Computed values

Co2HfSi2 in I4/mmm, +2% biaxial strain in the (110) plane by GGA-PBEsol => electronic density of states near the Fermi level (within about 0.2 eV) 0.511 states/eV per atom, energy relative to the unstrained structure 13.49 meV atom⁻¹, average in-plane stress (tensile positive) 8.122 GPa